Computed values

| Formula | Space group | System | Functional | Remark | Isotropic ²⁹Si hyperfine coupling a [MHz] | Axial ²⁹Si hyperfine coupling b (A∥ = a + 2b) [MHz] |
|---|---|---|---|---|---|---|
| sinoite (Si₂N₂O) | - | (B_Si–O_N) defect complex, charge +1, spin 1/2, about C1 symmetry, nucleus: Si with 1 O at 1.61 Å and 3 N at 1.70 to 1.84 Å, 1.84 Å from the atom with the most spin | r²SCAN on HSE06 geometries | the isotropic part lacks core polarization | 23.2 | 0.45 |
| β-Si₃N₄ | P6₃/m, #176 | point defect Re_Si, charge +1, spin 1, about Cs symmetry, nucleus: Si with 4 N at 1.71 to 1.76 Å, 2.93 Å from the atom with the most spin | DD-PBE0 on HSE06 geometries | the isotropic part lacks core polarization | -21.2 | -1.36 |
| Si | - | point defect S_Si, charge +1, spin 1/2, about Td symmetry, nucleus: Si with 4 Si at 2.35 to 2.37 Å, 3.77 Å from the atom with the most spin, mean of 12 alike | PBEsol on HSE06 geometries | the isotropic part lacks core polarization | -9.19 | -0.54 |
| 4H-SiC | - | defect pair of a vanadium-for-silicon substitution and interstitial carbon, 4H polytype, charge 0, spin 1/2, on the quasi-cubic site of Si, about Cs symmetry, nucleus: Si with 4 C at 1.84 to 1.90 Å, 3.13 Å from the atom with the most spin, mean of 2 alike | r²SCAN on HSE06 geometries | the isotropic part lacks core polarization | -16.5 | -0.77 |
| low quartz (SiO₂) | - | (Mg_Si–Liᵢ) defect complex, charge 0, spin 1/2, about C1 symmetry, nucleus: Si with 4 O at 1.60 to 1.63 Å, 3.32 Å from the atom with the most spin | HSE | the isotropic part lacks core polarization | 1.17 | -0.44 |
| Hf1 O4 Si1 | I4₁/amd, #141 | (F_O–Ti_Hf) defect complex, charge 0, spin 1/2, about Cs symmetry, nucleus: Si with 4 O at 1.63 to 1.64 Å, 3.58 Å from the atom with the most spin | HSE | the isotropic part lacks core polarization | -2.58 | -0.46 |
| zinc-blende SiGe | - | point defect Ni_Si, an ordered alloy, charge +1, spin 1/2, about C3v symmetry, nucleus: Si with 4 Ge at 2.39 to 2.41 Å, 3.94 Å from the atom with the most spin, mean of 3 alike | DD-PBE0 on HSE06 geometries | sensitive to the k-mesh; the isotropic part lacks core polarization | -17.8 | -4.61 |